Simulation summary

InFCl + H⁺ + 2e⁻ channel in the electron ionization of gas-phase InHFCl | ωB97M-V//ωB97X-D3(BJ) (remark: not checked against measurements) | 0 K thermochemical limit for the reaction 16.37 eV
4H-SiC (P63mc) with In on 6.25% of the Si sites (3.0×10²¹ cm⁻³), periodic array of neutral dopants, site beside 4 C (hexagonal), at the undoped r2SCAN lattice, site symmetry 3m, no spin-orbit coupling | LAK on r²SCAN geometries (remark: not checked against measurements; another form is close in energy, and other methods may prefer it; its carriers are neither clearly free nor bound; the valence band edge is ill-defined) | theoretical mean energy of the majority-spin in-gap impurity band above the valence band maximum 0.07 eV | theoretical lower edge of the majority-spin in-gap impurity band relative to the VBM -0.45 eV | theoretical height of the majority-spin in-gap dopant band top above the VB edge 0.44 eV | fractional occupation of the majority-spin impurity band in the band gap 83 % | In-projected weight of the in-gap impurity band (majority spin) 19 % | contribution from the neighbours of In to the impurity band in the band gap (majority spin) 50 %
gas-phase reaction [BeBr2]2 → 2 BeBr2 | a collision-limit estimate on PBE0-D3(BJ) (remark: not checked against measurements) | log10 k∞ (s⁻¹), upper bound, 200 °C 5.0 | log10 k∞ (s⁻¹), upper bound, 300 °C 7.1 | log10 k∞ (s⁻¹), upper bound, 400 °C 8.6
β-Si3N4 (space group P63/m), P on N's site, charge -1, spin 1/2, on the N site with 3 Si at a mean 1.74 Å, about C1 symmetry, nucleus: Si with 4 N at 1.72 to 1.80 Å and 1 Si at 2.45 Å, 2.45 Å from the atom with the most spin | r²SCAN on HSE06 geometries (remark: this charge is never the stable one; the isotropic part lacks core polarization) | ²⁹Si isotropic hyperfine coupling constant -42.7 MHz | axial component b of the ²⁹Si hyperfine tensor (A∥ = a + 2b) -17.5 MHz
a free-standing (-111) film of 5 cation layers cut from monoclinic (P21/c) ZrO2, 2×1 cell, bare | one-shot HSE06 on r²SCAN+rVV10 orbitals and geometries (remark: not checked against measurements; the k-mesh can miss a band edge) | ionization energy averaged over both surfaces 7.60 eV | electron affinity referenced to the mean vacuum level of the two surfaces 2.49 eV | theoretical bandgap energy (counting any surface states) 5.11 eV
the reaction Si(CH3)(OC(CF3)(CHC(CF3)(O)))* → hfac* + SiCH3* on Ru(0001), hfac: hexafluoroacetylacetonate | rev-vdW-DF2 (remark: not checked against measurements) | reaction energy at infinite separation of the adsorbed species -0.04 eV
the Ni vacancy on Ni/Si-terminated L12 Ni3Si(110), ideal cut, lowest-energy termination | RPBE (remark: the same calculation in r2SCAN missed its lab check on pure metals' adatoms; uses lower magnetic states in which it wasn't relaxed) | migration energy along [001] 0.88 eV | sum of formation and migration energies for diffusion along [001], stoichiometric composition at 300 °C 1.27 eV
Ir(111) slab with a p(2×2) array of O adatoms in threefold fcc positions (¼ monolayer), surface Ir atom (bonded to 9 Ir, and to O of the adsorbate; 1.2 Å below the adsorbate-free surface's top heavy atom) beside intact adsorbed EtOH, 0.98 nm⁻² coverage | PBEsol ΔSCF on r²SCAN+rVV10 geometries | Ir 4f7/2 core-level binding energy relative to EF (calibrated against one experimental peak) 60.46 eV | iridium 4f7/2 core-electron binding energy shift (ΔCEBE) from the same level in the substrate -0.34 eV
CH2CCHCCH adsorbed on Ni/Si-terminated NiSi(111) | RPBE//rev-vdW-DF2 (remark: the same calculation in rev-vdW-DF2 missed its lab check) | surface binding energy of the adsorbate, Eb (negative if bound) -3.11 eV | energy of formation from CH4(g) and H2(g) 6.54 eV
gaseous Ta(NtBu)(NEtMe)3, name: (tert-butylimido)tris(ethylmethylamido)tantalum (TBTEMT) | ωB97M-V without VV10//ωB97X-D3(BJ) (remark: not checked against measurements) | mean static electronic polarizability volume α′ 36.2 Å³
CoCl2(10-14) slab, reaction Co(py)* + 2 Cl* → Co vacancy + CoCl2(py)(g) (py = pyridine) at a top Co atom (originally bonded to 5 Cl), lateral cell area of 1.49 nm² | HSE06-D3(BJ)//r²SCAN+rVV10 (remark: not checked against measurements) | energy change on desorption of the etch product 2.87 eV
H⁻ + B(NH3)⁺ ion-pair channel of gas-phase BH(NH3) under electron impact | PBE0-D3(BJ)//ωB97X-D3(BJ) (remark: not checked against measurements; a ground state's spin is unsure) | 0 K thermochemical limit for the reaction 8.97 eV
clean surface of InGaZnO4 in the amorphous phase, surface Zn atom (bonded to 3 O, and to O of the adsorbate; 1.7 Å below the adsorbate-free surface's top heavy atom) beside intact adsorbed RuO4, 0.86 nm⁻² coverage | r²SCAN on r²SCAN+rVV10 geometries (remark: one small patch, and a learned potential made the glass) | net Bader charge of the zinc atom in the ground state 1.31 e | final-state Bader charge of Zn, including the core-hole charge 1.89 e
PH3 on hydroxylated α-Al2O3(0001) with 15.3 bridging OH per nm², molecular adsorption, coverage 0.73 nm⁻² | r²SCAN+rVV10 | shortest non-bonded adsorbate P to surface O distance 2.90 angstrom | largest change in P–H bond distance upon adsorption -0.005 angstrom
germanium-doped ZrO2 in the polar Pca2_1 phase, Ge on 6.25% of cation sites, film constrained in plane to the (001) net of the polar phase, biaxially strained by -1%, own lowest-energy orientation, alloy modeled by one Zr30Ge2O64 SQS | r2SCAN (remark: not checked against measurements) | energy relative to the polar o-phase (Pca2_1) film 0.0 meV per formula unit
gas-phase reaction HfI4 + HOSiH2OSiH2OH → Hf(OSiH2OSiH2OH)I3 + HI, second reactant: a molecular model of a pair of neighbouring silanols; surface modeled: silica | PW6B95-D3(BJ)//ωB97X-D3(BJ) (remark: not checked against measurements; the new group bends back onto the metal, which a surface may not allow) | heat of reaction ΔH at 298 K -65.0 kJ mol⁻¹
the bcc Ta(110) / fcc Cu(111) junction, the lowest in energy of 3 small samples, listed from the bottom up, matched at 10:14 surface cells, strained by up to 1.6%, each crystal's close-packed rows turned from the last one's by 9°, with about 25% of the atoms exchanged at random between the two interfacial planes | r²SCAN + Landauer transport (remark: this method missed its lab check on sharp joins of pure metals; the mixing is imposed, and needn't be stable) | area-normalized resistance 1.08 fΩ m² | average reflection probability R for electrons incident from the lower Ta side 67.9 % | electron reflection coefficient R (mean), top Cu side incidence 50.7 % | Landauer conductance per unit area 0.5502 ×10¹⁵ S/m²
CH3CH2CH* decomposition to CH3CH2C* + H* on the Si termination of C49-TiSi2(021) in the a < c < b cell setting | r²SCAN+rVV10//rev-vdW-DF2 (remark: the same calculation in rev-vdW-DF2 missed its lab check) | activation energy from the adsorbed reactant 0.73 eV
GaN (space group P63mc), O on N's site at the extrinsic stacking fault on (0001), charge +1 | HSE06 on r²SCAN geometries (remark: not checked against measurements) | dopant segregation energy at the site closest to the fault plane, taken from the side of the polar fault with the lower dopant energy, negative values meaning segregation is favored 0.181 eV | dopant segregation energy at the most favorable site near the fault, taken from the side of the polar fault with the lower dopant energy, negative values meaning segregation is favored -0.006 eV
gas-phase dissociation AsHMe2 → AsMe2 + H | CCSD(T)//ωB97X-D3(BJ) (remark: not checked against measurements) | 0 K bond dissociation energy 3.06 eV
amorphous SiO2 with 4.1 OH per nm², tricarbonyl(cycloheptatriene)molybdenum adsorbed on a full inhibitor layer of bis(dimethylamino)dimethylsilane (bound by SiMe2(NMe2)2 + H* → SiC4H12N* + C2H7N; 2.1 per nm²), less one molecule per cell,, 1.45 nm² cell | transition-state theory on r²SCAN+rVV10 (remark: not checked against measurements; one patch of a glass that a learned potential made; the reference layer relaxed to a lower form; the slab has a lower form; with estimated vibrations) | Arrhenius activation energy for molecular desorption (250 °C) 0.69 eV | log₁₀ of the Arrhenius prefactor for desorption of the intact molecule, in s⁻¹, at 250 °C 17.9 | lg(k_des/s⁻¹), molecular desorption, T = 150 °C 9.7 | lg(k_des/s⁻¹), molecular desorption, T = 250 °C 11.3 | lg(k_des/s⁻¹), molecular desorption, T = 350 °C 12.3
BCl3 adsorbed on fluorinated rutile SnO2(110), with 4.7 terminal F and 4.7 bridging F per nm², coverage 0.78 per nm², reacted: split into BFCl2 (with F from the surface, unbound) and Cl (on Sn), 1 B-Cl bond opened | r²SCAN+rVV10 (remark: not checked against measurements; depends on the slab's thickness; other products may be lower) | reactive adsorption energy from the gas (negative if exothermic) -1.23 eV
Ag (space group Fm-3m), free-standing 0.44 nm thick (110) film, 3 atomic layers, 300 K, current along [1-10] | PBEsol + non-self-consistent spin-orbit coupling on rescaled r²SCAN geometries (remark: not checked against measurements) | ballistic Landauer conductance per unit width at μ − EF = -0.2 eV 5.48 G₀/nm | ballistic Landauer conductance per unit width at μ − EF = -0.1 eV 5.58 G₀/nm | ballistic Landauer conductance per unit width at μ − EF = +0.1 eV 5.76 G₀/nm | ballistic Landauer conductance per unit width at μ − EF = +0.2 eV 5.84 G₀/nm
reaction Ru(EtCp)2(g) + [Al(CH3)2Cl]2(g) → RuAl(s) + Al(CH3)Cl2(g) + 2.12 cyclo[C(CHCH3)CHCHCHCH](g) + 7/10 H2(g) + 2.16 CH4(g) | optB88-vdW//rev-vdW-DF2 (remark: this method missed its lab check, putting depositions too far uphill) | ΔE_elec of reaction 1.70 eV | ΔrG at 200 °C, pi = 1 bar for every gas -1.36 eV | ΔrG at 300 °C, pi = 1 bar for every gas -1.93 eV | ΔrG at 400 °C, pi = 1 bar for every gas -2.50 eV